α-cristobalite SiO<sub>2</sub>(101) with 4.9 Q3 silanols (single Si-OH) per nm², reaction O-H* + Mo(NtBu)2(NMe2)2 → O-Mo(NtBu)(NHtBu)(NMe2)2* (addition across a double bond), 1.63 nm² simulation cell by transition-state theory on ωB97M-V//r2SCAN+rVV10 (remark: not checked against measurements) → log10(k/s⁻¹) from the adsorbed state at 100 °C 7.6, log10(k/s⁻¹) from the adsorbed state at 200 °C 8.7, log10(k/s⁻¹) from the adsorbed state at 300 °C 9.4, log10(k/s⁻¹) from the adsorbed state at 400 °C 9.8
2×1-reconstructed Si(001) with all other surface sites terminated by Cl, reaction NH3(g) → NH2* + H* (dissociative adsorption) at the two atoms of one dimer (bare Si and bare Si), computational cell spanning 2.36 nm^2 by transition-state theory on rev-vdW-DF2//r2SCAN+rVV10 (remark: r2SCAN+rVV10 missed its lab check on barriers) → log10(k/s⁻¹) from the adsorbed state at 400 °C 6.2, log10(k/s⁻¹) from the adsorbed state at 600 °C 7.8, log10(k/s⁻¹) from the adsorbed state at 800 °C 8.8, log10(k/s⁻¹) from the adsorbed state at 1000 °C 9.5
otherwise clean Si<sub>0.5</sub>Ge<sub>0.5</sub>(001)-2x1, reaction H* + H* → H2(g) (recombinative desorption) at the two atoms of one dimer (Si-H and Si-H), 2.46 nm² simulation cell by transition-state theory on HSE06-D3(BJ)//r2SCAN+rVV10 (remark: r2SCAN+rVV10 missed its lab check on barriers; one random arrangement of the alloy) → log k (base 10, s⁻¹), 400 °C -4.1, log k (base 10, s⁻¹), 600 °C -0.1, log k (base 10, s⁻¹), 800 °C 2.5, log k (base 10, s⁻¹), 1000 °C 4.3